DFT results

orthorhombic In$_{5}$Se$_{5}$Br in Pmn2$_{1}$, orthorhombic
functional: HSE06
calculated band gap: 1.20 eV

tetragonal La$_{2}$MgNi$_{4}$Si$_{3}$ in P$\bar{4}$m2, tetragonal
functional: r²SCAN
reflectance (450 nm): 45 %
reflectance (550 nm): 49 %
reflectance (633 nm): 50 %
reflectance (650 nm): 50 %

tetragonal ZnCrAsO$_{6}$ in P4$_{2}$nm, tetragonal
functional: r²SCAN+U
bulk over shear modulus: 2.27
longitudinal sound speed: 7.75 km/s
transverse sound speed: 4.08 km/s
mean sound speed: 4.56 km/s
Debye temperature: 640 K
minimum lattice thermal conductivity: 2.0 W/(m K)

monoclinic MoNi$_{2}$Rh$_{2}$ in C2/m, monoclinic
functional: r²SCAN
magnetic moment: 0.18 μB per atom

YbMgGe in Pnma
functional: r²SCAN
unscreened plasma energy of free electrons: 1.53 eV
least unscreened plasma energy over polarisations: 1.25 eV
lowest plasmon: 14.22 eV
sunlight absorbed by an opaque piece: 53 %
daylight through a 10 nm film: 19 %
width of hyperbolic range: 0.00 eV

orthorhombic SrCa$_{2}$CrF$_{8}$ in Pmmm, orthorhombic
functional: r²SCAN+U shifted to the HSE06 gap
onset of direct absorption at 1 per μm: 6.70 eV
calculated onset above band gap: 2.71 eV
onset of direct absorption at 10 per μm: 9.22 eV
direct absorption at 589 nm: 0.00 per μm
efficiency of an ideal solar cell 0.5 μm thick by direct absorption: 0.0 %

trigonal TlCaTmBr$_{6}$ in P$\bar{3}$1c, trigonal
functional: r²SCAN+rVV10
electron effective mass: 1.20 electron masses

rhombohedral SrMgSbI in R$\bar{3}$m, rhombohedral
functional: r²SCAN+rVV10
bulk modulus: 23 GPa

hexagonal Ni$_{6}$CuSn in P$\bar{6}$m2, hexagonal
functional: r²SCAN
remark: metallic, and in good metals electrons carry most of the heat
bulk over shear modulus: 2.73
longitudinal sound speed: 5.42 km/s
transverse sound speed: 2.69 km/s
mean sound speed: 3.02 km/s
Debye temperature: 396 K
minimum lattice thermal conductivity: 1.2 W/(m K)

cubic CuZr$_{4}$Se$_{8}$ in F$\bar{4}$3m, cubic
functional: r²SCAN
absorption of a small sphere in water (400 to 700 nm): 16 μm²/μm³
absorption of a small sphere in water (700 to 1350 nm): 2.3 μm²/μm³

orthorhombic Al$_{2}$CrCl$_{8}$ in Pca2$_{1}$, orthorhombic
functional: r²SCAN+U+rVV10
elastic constant (C11): 20.1 GPa
elastic constant (C12): 5.9 GPa
elastic constant (C13): 7.5 GPa
elastic constant (C22): 35.0 GPa
elastic constant (C23): 4.3 GPa
elastic constant (C33): 16.8 GPa

cubic YScRhIr in F$\bar{4}$3m, cubic
functional: r²SCAN
wavelength (dip in reflectance): 430 nm
reflectance (dip in reflectance): 29 %

tetragonal Sr$_{2}$IrZn$_{3}$Ge$_{4}$ in P$\bar{4}$m2, tetragonal
functional: r²SCAN
field gradient Vzz (Sr): 1.26 ×10²¹ V/m²
field gradient's asymmetry (Sr): 0.60
quadrupole coupling size (Sr): 9.26 MHz
highest NQR line (Sr): 1.50 MHz

Na2RhF5 in Cmcm
functional: r²SCAN shifted to the HSE06 gap
refractive index at long wavelengths: 1.54
electronic permittivity: 2.37
refractive index at 589 nm: 1.59
birefringence at long wavelengths: 0.187
birefringence at 589 nm: 0.296
Abbe number: 9.5

monoclinic Sc$_{6}$Bi$_{5}$Sb in C2/m, monoclinic
functional: r²SCAN+rVV10
electrons per atom (filled shells, Sb 5s): 1.6
band centre from the Fermi level (filled shells, Sb 5s): -9.57 eV
electrons per atom (filled shells, Sb 5p): 4.0
band centre from the Fermi level (filled shells, Sb 5p): -2.72 eV

tetragonal Zr$_{2}$SiAsS$_{2}$ in P$\bar{4}$m2, tetragonal
functional: r²SCAN
mean Bader charge (Zr): 1.84 e
mean Bader charge (Si): -0.28 e
mean Bader charge (As): -0.95 e
mean Bader charge (S): -1.22 e

trigonal Ba$_{3}$Fe$_{2}$SnO$_{9}$ in P$\bar{3}$m1, trigonal
functional: r²SCAN+U
sizes of spin moments (with spin-orbit coupling, Fe): 3.61 μB
net spin moment (with spin-orbit coupling): 8.15 μB per formula unit

orthorhombic K$_{3}$WF$_{8}$ in Cmc2$_{1}$, orthorhombic
functional: r²SCAN+U
other spins edge below the valence band top: 1.07 eV
other spins edge above the conduction band bottom: 0.59 eV

monoclinic Ag$_{2}$InF$_{6}$ in P2$_{1}$/c, monoclinic
functional: r²SCAN
electrons per atom (filled shells, Ag 4d): 9.6
band centre from the Fermi level (filled shells, Ag 4d): -1.84 eV
electrons per atom (filled shells, In 5s): 0.4
band centre from the Fermi level (filled shells, In 5s): -6.27 eV
electrons per atom (filled shells, In 5p): 0.5
band centre from the Fermi level (filled shells, In 5p): -4.71 eV

tetragonal FeCo$_{3}$ in I4/mmm, tetragonal
functional: r²SCAN
reflectance (450 nm): 56 %
reflectance (550 nm): 64 %
reflectance (633 nm): 65 %
reflectance (650 nm): 65 %

K3Y2NpTe6 in C2/m
functional: r²SCAN+rVV10
formation energy: -1.59 eV per atom

BiNiNpO6 in P-31c
functional: HSE06
sizes of the largest moments within atomic spheres (Ni): 1.69 μB

tetragonal FeCoRh in I4mm, tetragonal
functional: r²SCAN
absorption of a small sphere in water (400 to 700 nm): 12 μm²/μm³
absorption of a small sphere in water (700 to 1350 nm): 4.0 μm²/μm³

tetragonal Y$_{2}$ScAuC in P4/mmm, tetragonal
functional: r²SCAN
magnetic moment: 0.06 μB per atom

monoclinic RbCu$_{2}$(SO$_{4}$)$_{2}$(OH)·H$_{2}$O in Cm, monoclinic
functional: r²SCAN+U
Neel temperature: 4.2 K
mean field temperature: 7.0 K
Curie Weiss temperature: -3.4 K
magnon bandwidth: 4.3 meV
fastest magnon speed: 1.3 km/s
slowest magnon speed: 0.59 km/s

tetragonal Zr$_{6}$RuZn in I4/mmm, tetragonal
functional: r²SCAN
interband ε2 (0.5 eV): 87
interband ε2 (0.75 eV): 71
interband ε2 (1 eV): 54
interband ε2 (1.25 eV): 39
interband ε2 (1.5 eV): 35
interband ε2 (2 eV): 27

cubic Sr$_{2}$NbMoO$_{6}$ in Fm$\bar{3}$m, cubic
functional: HSE06
calculated band gap: 0.94 eV

NaAgCuF6 in P42nm
functional: r²SCAN+U
electrons per atom (filled shells, Ag 4d): 9.2
band centre from the valence band top (filled shells, Ag 4d): -2.59 eV
electrons per atom (filled shells, Cu 3d): 8.7
band centre from the valence band top (filled shells, Cu 3d): -5.43 eV
electrons per atom (filled shells, F 2p): 5.7
band centre from the valence band top (filled shells, F 2p): -3.03 eV

monoclinic Cs$_{3}$Pm$_{2}$TmTe$_{6}$ in C2/m, monoclinic
functional: r²SCAN+rVV10 shifted to the HSE06 gap
refractive index at long wavelengths: 2.48
electronic permittivity: 6.14
refractive index at 589 nm: 2.79
birefringence at long wavelengths: 0.123
birefringence at 589 nm: 0.237
onset of direct absorption at 1 per μm: 2.70 eV

orthorhombic DyMn$_{2}$ in Cmcm, orthorhombic
functional: r²SCAN
nearest neighbours (Mn–Mn): 2.71 Å
nearest neighbours (Dy–Mn): 3.13 Å

tetragonal Ca$_{3}$InGa$_{2}$ in P4/mmm, tetragonal
functional: r²SCAN
remark: metallic, and in good metals electrons carry most of the heat
bulk over shear modulus: 1.51
longitudinal sound speed: 4.35 km/s
transverse sound speed: 2.58 km/s
mean sound speed: 2.85 km/s
Debye temperature: 289 K
minimum lattice thermal conductivity: 0.61 W/(m K)

orthorhombic Ba$_{2}$BeNpS$_{5}$ in Cmc2$_{1}$, orthorhombic
functional: HSE06
calculated band gap: 2.56 eV